Task: estimate the r2SCAN meta-GGA result for tetragonal Ca₂GaSn₄ in No. 139.
Answer: imaginary dielectric function ε2 (interband only) at 0.5 eV 104, imaginary dielectric function ε2 (interband only) at 0.75 eV 69, imaginary dielectric function ε2 (interband only) at 1 eV 46, imaginary dielectric function ε2 (interband only) at 1.25 eV 36, imaginary dielectric function ε2 (interband only) at 1.5 eV 30 and imaginary dielectric function ε2 (interband only) at 2 eV 14

Task: estimate the HSE06 hybrid DFT result for tetragonal NiCoCrO₄ in No. 91.
Answer: theoretical lowest direct bandgap 1.71 eV

Task: estimate the r2SCAN meta-GGA result for orthorhombic La₃Ni₄Si₄ in No. 71.
Answer: ⟨q_Bader⟩(La) 1.51 e, ⟨q_Bader⟩(Ni) -0.61 e and ⟨q_Bader⟩(Si) -0.52 e

Q: What does r2SCAN+rVV10 give for rhombohedral Rb₃Tm₃ThTe₈ in No. 166?
A: The basal-plane hole effective mass is 0.45 m_e and the effective hole mass along the crystallographic c axis is 7.5 m_e.

Q: What does r2SCAN meta-GGA give for orthorhombic TlZnScF₆ in No. 74?
A: The Vzz(Sc) is -2.01 ×10²¹ V/m², the scandium electric field gradient (EFG) asymmetry parameter is 0.83, the abs(CQ) for Sc is 10.7 MHz and the highest nuclear quadrupole resonance frequency of scandium is 2.12 MHz.

Q: What does r2SCAN meta-GGA give for orthorhombic Zr₂Ni₂In in No. 65?
A: The Vzz(Zr) is -2.53 ×10²¹ V/m², the zirconium electric field gradient (EFG) asymmetry parameter is 0.85, the abs(CQ) for Zr is 10.8 MHz, the highest nuclear quadrupole resonance frequency of zirconium is 2.92 MHz, the Vzz(Ni) is 6.19 ×10²¹ V/m² and the nickel electric field gradient (EFG) asymmetry parameter is 0.08.

Q: What does r2SCAN meta-GGA give for orthorhombic V₅Sb in No. 65?
A: The imaginary dielectric function ε2 (interband only) at 0.5 eV is 69, the imaginary dielectric function ε2 (interband only) at 0.75 eV is 55, the imaginary dielectric function ε2 (interband only) at 1 eV is 45, the imaginary dielectric function ε2 (interband only) at 1.25 eV is 36, the imaginary dielectric function ε2 (interband only) at 1.5 eV is 29 and the imaginary dielectric function ε2 (interband only) at 2 eV is 21.

Q: What does HSE06 hybrid DFT give for orthorhombic YAgO₃ in No. 57?
A: The theoretical band gap Eg is 2.99 eV.

Task: estimate the r2SCAN meta-GGA result for monoclinic Nb₅V₂Mo₅ in No. 12.
Answer: ⟨V_Bader⟩(Nb) 15.6 Å^3, ⟨V_Bader⟩(V) 12.0 Å^3 and ⟨V_Bader⟩(Mo) 18.3 Å^3

Task: estimate the r2SCAN meta-GGA result for orthorhombic Mg₂Co in No. 70.
Answer: saturation magnetization 0.25 T and spin polarization at the Fermi level 24 %

Q: What does r2SCAN meta-GGA give for Sr2NiRuIn4 in Amm2?
A: The partial DOS of Sr 4d states at EF per eV and Sr atom is 0.37, the partial DOS of Ni 3d states at EF per eV and Ni atom is 0.42, the partial DOS of Ru 4d states at EF per eV and Ru atom is 1.28, the partial DOS of In 5s states at EF per eV and In atom is 0.047 and the partial DOS of In 5p states at EF per eV and In atom is 0.45.

Task: estimate the r2SCAN meta-GGA result for orthorhombic Sc₂ZnSe in No. 63.
Answer: shear modulus G 48.5 GPa, Young's modulus 122 GPa, Poisson's ratio 0.26, mass per unit volume 4.90 g/cc, bulk modulus of elasticity 83.5 GPa and elastic anisotropy (universal index) 1.2

Task: estimate the r2SCAN+U result for KBaUBr6 in P-31c.
Answer: electron effective mass m* 13.00 m_e

Task: estimate the r2SCAN shifted to the HSE06 gap result for Rb3H6TeO6Cl3 in R-3c.
Answer: ordinary-ray index of refraction at a wavelength of 589 nm 1.60 and nc(589 nm) 1.58

Task: estimate the r2SCAN meta-GGA result for YScCTe in P-3m1.
Answer: ⟨V_Bader⟩(Y) 14.9 Å^3, ⟨V_Bader⟩(Sc) 10.9 Å^3, ⟨V_Bader⟩(C) 21.3 Å^3 and ⟨V_Bader⟩(Te) 34.3 Å^3

Task: estimate the r2SCAN meta-GGA result for trigonal PbBiPuO₆ in No. 163.
Answer: valence-band separation Ev1 − Ev2 within the VBM spin channel 0.00 eV

Task: estimate the r2SCAN meta-GGA result for orthorhombic PdSe₂ in No. 58.
Answer: C_abs/V of a small sphere in water (400–700 nm) 23 μm²/μm³ and C_abs/V of a small sphere in water (700–1350 nm) 9.8 μm²/μm³

Task: estimate the r2SCAN meta-GGA result for orthorhombic BaPt₂Ga in No. 59.
Answer: ⟨V_Bader⟩(Ba) 27.6 Å^3, ⟨V_Bader⟩(Pt) 25.6 Å^3 and ⟨V_Bader⟩(Ga) 16.2 Å^3

Q: What does r2SCAN + spin-orbit coupling give for cubic Ba₂LuPaO₆ in No. 225?
A: The energy separation between the VBM and the split-off band is 0.55 eV, the valence-band spin-splitting energy is 0.00 meV, the valence-band spin-splitting coefficient α is 0.00 eV Å, the conduction-electron spin splitting is 0.00 meV and the linear spin-splitting coefficient of the conduction band is 0.00 eV Å.

Task: estimate the r2SCAN+rVV10 result for Na2AgSbCl8 in P2/m.
Answer: minimum Sb–Cl interatomic distance 2.39 Å, minimum Ag–Cl interatomic distance 2.40 Å and minimum Na–Cl interatomic distance 2.65 Å

Q: What does r2SCAN+U shifted to the HSE06 gap give for monoclinic BaCo₂Sn₄O₁₁ in No. 15?
A: The refractive index at 589 nm nearly normal to the ab plane is 1.98, the principal refractive index at 589 nm (5° from a) is 2.03 and the refractive index n for 589 nm light polarised nearly perpendicular to (010) is 2.04.

Task: estimate the r2SCAN meta-GGA result for monoclinic SrPd₃Bi₂ in No. 12.
Answer: minimum Pd–Bi interatomic distance 2.72 Å, smallest palladium–palladium separation d_min 2.75 Å and minimum Sr–Pd interatomic distance 3.12 Å

Task: estimate the r2SCAN+rVV10 result for C14H13NOS in P21.
Answer: formation energy -0.05 eV atom⁻¹

Task: estimate the r2SCAN meta-GGA result for orthorhombic NaCuSe₂ in No. 58.
Answer: Cu 3d orbital occupancy per atom 9.5, normalized first moment of the occupied Cu 3d projected density of states about the VBM -2.94 eV, Se 4p orbital occupancy per atom 4.8 and normalized first moment of the occupied Se 4p projected density of states about the VBM -2.25 eV

Task: estimate the r2SCAN+rVV10 shifted to the HSE06 gap result for orthorhombic Sr₁₁InP₉ in No. 45.
Answer: real part of the refractive index for E ∥ a at 589 nm 3.50, refractive index at 589 nm for light polarized along b 3.51 and nc(589 nm) 3.67

Q: What does r2SCAN meta-GGA give for tetragonal TiRh₅In₄ in No. 123?
A: The imaginary dielectric function ε2 (interband only) at 0.5 eV is 50, the imaginary dielectric function ε2 (interband only) at 0.75 eV is 45, the imaginary dielectric function ε2 (interband only) at 1 eV is 30, the imaginary dielectric function ε2 (interband only) at 1.25 eV is 23, the imaginary dielectric function ε2 (interband only) at 1.5 eV is 19 and the imaginary dielectric function ε2 (interband only) at 2 eV is 17.

Task: estimate the r2SCAN+rVV10 result for monoclinic C₁₆H₁₃ClO₂ in No. 4.
Answer: C 2p orbital occupancy per atom 2.8, normalized first moment of the occupied C 2p projected density of states about the VBM -5.04 eV, H 1s orbital occupancy per atom 0.7, normalized first moment of the occupied H 1s projected density of states about the VBM -6.05 eV, O 2p orbital occupancy per atom 4.6 and normalized first moment of the occupied O 2p projected density of states about the VBM -4.39 eV

Task: estimate the r2SCAN+rVV10 result for orthorhombic KAg₂Br₃ in No. 59.
Answer: electron effective mass along b 0.30 m_e, effective mass of electrons along the crystallographic c axis 0.32 m_e and conduction-band effective mass along a 0.35 m_e

Task: estimate the r2SCAN meta-GGA result for orthorhombic Hf₂CoGe in No. 38.
Answer: modulus of the Co atomic spin moment with SO coupling 1.24 μ_B

Q: What does r2SCAN meta-GGA give for DyPtAl in Pnma?
A: The real part of the dielectric function at 633 nm is -3.2 and the ε2 at 633 nm is 15.

Q: What does r2SCAN meta-GGA give for tetragonal BaNi₂AsP in No. 107?
A: The C11 is 150 GPa, the C12 is 16.9 GPa, the C13 is 62.3 GPa, the C33 is 98.6 GPa, the C44 is 42.4 GPa and the C66 is 23.6 GPa.

Task: estimate the r2SCAN meta-GGA result for orthorhombic TiRhAu in No. 44.
Answer: density of states at the Fermi level with spin-orbit coupling 0.46 per eV per atom